Simulation summary

Task: estimate the PBEsol result for YCuW2O8 in P-1 (remark: doubtful: two programs disagree under PBEsol).
Answer: reflectance at 589 nm 23.79 % and k (589 nm) 0.695

Q: What does PBEsol give for PdPtNi3GeSi3 in Pm?
A: The reflectance at 589 nm is 58.70 %, the refractive index n (λ = 589 nm) is 2.953, the k (589 nm) is 3.602, the refractive index n (λ = 193 nm) is 1.802 and the k (193 nm) is 2.386.

Task: estimate the LDA result for CaH2 in Fm-3m.
Answer: reflectance at 589 nm 14.48 %, refractive index n (λ = 589 nm) 2.228, k (589 nm) 0.003, refractive index n (λ = 193 nm) 1.923 and k (193 nm) 0.905

Q: What does LDA give for Ba2PbPdO4 in I4/mmm?
A: The reflectance at 589 nm is 40.97 %, the refractive index n (λ = 589 nm) is 3.560, the k (589 nm) is 1.825, the refractive index n (λ = 193 nm) is 1.823 and the k (193 nm) is 0.944.

Task: estimate the revTPSS result for ordered In0.2Al0.8As0.4Sb0.6 in Cm.
Answer: reflectance at 589 nm 38.30 %, refractive index n (λ = 589 nm) 4.190, k (589 nm) 0.475, refractive index n (λ = 193 nm) 0.901 and k (193 nm) 2.288

Q: What does mTASK give for Au5Sn in C2/m?
A: The reflectance at 589 nm is 77.38 %, the k (589 nm) is 4.614, the refractive index n (λ = 193 nm) is 1.478 and the k (193 nm) is 1.689.

Task: estimate the PBEsol result for InSn5GaBi in P4/mmm.
Answer: reflectance at 589 nm 87.06 %, refractive index n (λ = 589 nm) 1.619, k (589 nm) 6.569, refractive index n (λ = 193 nm) 0.180 and k (193 nm) 2.098

Task: estimate the OFR2 result for L12 AgCu3.
Answer: reflectance at 589 nm 64.99 %, refractive index n (λ = 589 nm) 1.204, k (589 nm) 2.984, refractive index n (λ = 193 nm) 1.132 and k (193 nm) 1.383

Q: What does r2SCAN give for AgAsSe in Pnma?
A: The reflectance at 589 nm is 33.21 %, the k (589 nm) is 0.986, the refractive index n (λ = 193 nm) is 1.963 and the k (193 nm) is 1.482.

Q: What does r2SCAN give for Pd2Ni3GeSi3 in Amm2?
A: The reflectance at 589 nm is 59.73 %, the refractive index n (λ = 589 nm) is 2.880, the k (589 nm) is 3.682, the refractive index n (λ = 193 nm) is 1.677 and the k (193 nm) is 2.254.

Task: estimate the r²SCAN+D3(BJ) result for Cd3HgO4 in Pmmm.
Answer: reflectance at 589 nm 23.39 %, refractive index n (λ = 589 nm) 2.760, k (589 nm) 0.524, refractive index n (λ = 193 nm) 1.846 and k (193 nm) 0.949

Task: estimate the r2SCAN result for Zr3VN4 in Pm-3m (remark: not the ground state).
Answer: reflectance at 589 nm 60.33 %, refractive index n (λ = 589 nm) 1.033, k (589 nm) 2.506, refractive index n (λ = 193 nm) 2.590 and k (193 nm) 1.583